DFT results

OH-terminated m-HfO2(-111) (terminal OH: 2.3 nm⁻², bridging OH: 2.3 nm⁻²), C atom (bonded to O and 2 C, and to O of the surface) of intact adsorbed hexafluoroacetylacetone (enol), surface coverage 0.76 nm⁻² / HSE06 ΔSCF on r²SCAN+rVV10 geometries (remark: not checked against measurements; at best metastable, as a reacted form is lower; a bond of the surface opens) / core-level C 1s binding-energy shift (relative to C bonded to O and 2 C in gaseous Hhfac, 1.31, 1.36 and 1.52 Å from its heavy neighbours) -0.18 eV
hydroxylated α-cristobalite SiO2(101) (single silanols, 4.9 OH/nm²), C atom (in a molecule with no bond to the surface; bonded to 3 H and C) of intact adsorbed BuSH, surface coverage 0.61 nm⁻² / PBEsol ΔSCF on r²SCAN+rVV10 geometries (remark: not checked against measurements) / core-level C 1s binding-energy shift (relative to C bonded to 3 H and C in gaseous BuSH) -0.76 eV